Computed values

BaFe2O4 (barium monoferrite) (#40), element: Fe / PBEsol+U+V / average Hubbard interaction ⟨U⟩ by the linear-response (LR) method 6.32 eV / mean linear-response V (metal–ligand) 1.53 eV / d character of the VBM (PBEsol+U+V) 14 %